Within DFT-r2SCAN, tetragonal RhPdP [P4/nmm] is found to have a Bader partial charge averaged over Rh sites of -0.10 e, a Bader partial charge averaged over Pd sites of 0.05 e and a Bader partial charge averaged over P sites of 0.05 e.

monoclinic K2Os(NO)(NO2)2Cl3 [P2_1/m] was studied in DFT-r2SCAN, where its Bader partial charge averaged over K sites equals 0.89 e, its Bader partial charge averaged over Os sites equals 1.67 e, its Bader partial charge averaged over N sites equals 0.33 e, its Bader partial charge averaged over Cl sites equals -0.60 e and its Bader partial charge averaged over O sites equals -0.53 e.